Within r2SCAN+rVV10, the reaction In-O + H2 → In-H + H-O of one molecule with one In-O bond in amorphous InGaZnO4 (at one 2.09 Å bond picked for a low transition state, with the attacked In bonded to 5 O, and the leaving O to 1 Zn and 2 In at angles of 93° and 132° to the bond, with the molecule beside it, before it reacts) (remark: a learned potential made the glass; other bonds change too) is found to have a Bader charge on the attacked In atom of 1.93 e, a Bader charge q(O) of the leaving atom of -1.24 e, a QTAIM charge of the molecule's attacking H atom of 0.00 e and a Bader charge of the transferred hydrogen of 0.00 e.